Calculated properties

HgZn2S2Se (P3m1), Tl_{Hg}, on 1 of 4 sublattice sites
functional: AM05
remark: doubtful: the moment doesn't fit the electron count, so bands are partly filled on this k-mesh
net spin magnetization integrated over the cell: 0.771 Bohr magnetons
maximum site-projected spin moment: 0.157 Bohr magnetons

H8CdCuO4Cl4 (P-1), S_{O} (2-fold site), on 1 of 8 sublattice sites
functional: PBEsol
net spin magnetization integrated over the cell: 2 Bohr magnetons
maximum site-projected spin moment: 0.583 Bohr magnetons

cubic cadmium peroxide, N_{O}, on 1 of 16 sublattice sites
functional: PBEsol
net spin magnetization integrated over the cell: 1 Bohr magnetons
maximum site-projected spin moment: 0.171 Bohr magnetons

SrBiAsO5 (P-1), Cl_{O} (site 5 of 5), on 1 of 30 sublattice sites
functional: MGGAC
net spin magnetization integrated over the cell: 1.028 Bohr magnetons
maximum site-projected spin moment: 0.279 Bohr magnetons

Ga2Al3As5 (Cm), neutral As vacancy (site 3 of 5), 30-atom cell
functional: TM
remark: doubtful: the moment doesn't fit the electron count, so bands are partly filled on this k-mesh
net spin magnetization integrated over the cell: 0.852 Bohr magnetons
maximum site-projected spin moment: 0.122 Bohr magnetons

VPO4F (P-1), P_{V} (q = 0) (site 2 of 2), 28-atom simulation cell
functional: PBE0-1/3
net spin magnetization integrated over the cell: 4 Bohr magnetons

zirconium triiodide (P-31m), N_{i} (q = 0), 24-atom simulation cell
functional: TASK
net spin magnetization integrated over the cell: 1.001 Bohr magnetons
maximum site-projected spin moment: 0.319 Bohr magnetons

KCr5S8 (C2/m), V_{S} (q = 0) (site 1 of 4), 28-atom simulation cell
functional: PBEsol
remark: not the ground state
net spin magnetization integrated over the cell: 30 Bohr magnetons
maximum site-projected spin moment: 2.788 Bohr magnetons

ferric oxide (R-3c), Be_{Fe}, 25% Be doping
functional: N12-SX
net spin magnetization integrated over the cell: 4 Bohr magnetons
maximum site-projected spin moment: 1.206 Bohr magnetons

chalcopyrite CuBS2, Sn_{B}, on 1 of 8 sublattice sites
functional: mBJ
remark: doubtful
net spin magnetization integrated over the cell: 0.111 Bohr magnetons
maximum site-projected spin moment: 0.023 Bohr magnetons

Na2CdSnCl6 (R3), S_{Cl} (site 1 of 2), on 1 of 24 sublattice sites
functional: LDA
net spin magnetization integrated over the cell: 1 Bohr magnetons
maximum site-projected spin moment: 0.263 Bohr magnetons

Ta2VO6 (C2/m), v_{Ta} (q = 0), 36-atom simulation cell
functional: vdW-DF-C09
net spin magnetization integrated over the cell: 7 Bohr magnetons
maximum site-projected spin moment: 1.919 Bohr magnetons

Ba2TlPCl2 (P-6m2), neutral Tl-on-Ba antisite, 24-atom cell
functional: LDA
net spin magnetization integrated over the cell: 0.967 Bohr magnetons
maximum site-projected spin moment: 0.060 Bohr magnetons

Sc3In2AlN6 (Amm2), Pb_{In} (site 2 of 2), 25% Pb doping
functional: r²SCAN
remark: doubtful
net spin magnetization integrated over the cell: 0.333 Bohr magnetons
maximum site-projected spin moment: 0.063 Bohr magnetons

Pb4AsI5 (P-1), V_{Pb} (q = 0) (next to 1 As and 5 I), 30-atom simulation cell
functional: LDA
remark: doubtful
net spin magnetization integrated over the cell: 0.434 Bohr magnetons
maximum site-projected spin moment: 0.143 Bohr magnetons

K2NaBi (P63/mmc), V_{Na} (q = 0), 32-atom simulation cell
functional: HSEsol
net spin magnetization integrated over the cell: 3 Bohr magnetons
maximum site-projected spin moment: 0.270 Bohr magnetons